1. Na + Os system (two neutral atoms in free space), lowest-energy electronic solution found, classical scattering integral over the repulsive part of the pair potential, energy as ECM: scalar-relativistic LDA (remark: not checked against measurements) momentum-transfer cross section (at 100 eV) 3.56 Å², momentum-transfer cross section (at 300 eV) 2.15 Å², momentum-transfer cross section (at 1000 eV) 1.11 Å², momentum-transfer cross section (at 3000 eV) 0.558 Å²